Calculated properties

PbSnS2 (lead tin sulfide) (space group Amm2), +1% biaxial strain in the (001) plane | HISS | me*: 0.21 m_0
Mn-Fe-Pt-Ni compound MnFe3Pt3Ni (space group Pmm2) | v2-sregTM | electronic DOS in a window of about ±0.2 eV centered on the Fermi energy: 0.619 states/eV per atom | spin polarisation in the vicinity of the Fermi level: -34.15 % | largest atomic spin magnetic moment: 3.480 μB
ZrSi3C4 (space group Amm2) | GFN1-xTB (tight binding) | atomic volume: 12.5 Å^3/atom
ZrPd2O6 (zirconium palladium oxide) (space group P-31m) | HSE | atomic volume: 11.2 Å^3/atom
orthorhombic Sb2S3, -0.75% uniaxial strain along [001] | r2SCAN+D3(BJ) | maximum first-shell bond length around antimony: 2.839 angstrom | average transverse strain: 0.188 %
AuSnSb (gold tin antimonide) (space group F-43m) | vdW-DF-cx | lowest optical phonon frequency at Γ (imaginary shown as negative): 85.03 cm⁻¹
C5H10N2O6 (space group P21) | HSE06+D3(BJ) | calculated band gap: 6.61 eV
Li3YAs2 (lithium yttrium arsenide) (space group P-3m1), on the lattice of Li3AcAs2 | GGA-PBEsol | calculated lowest direct bandgap: 1.181 eV